First-principles data

With a learned potential (on structures that it relaxed and DFT didn't), we obtain for cubic Mg3Zr intermetallic (#225) (ion: H, by: interstitial, directions: 3) a MLIP hydrogen interstitial migration energy for three-dimensional diffusion of 0.08 eV.
Calculations on cubic LiMg2In intermetallic (#225) (ion: H, by: interstitial, directions: 3) with a learned potential (on structures that it relaxed and DFT didn't) yield a MLIP hydrogen interstitial migration energy for three-dimensional diffusion of 0.41 eV.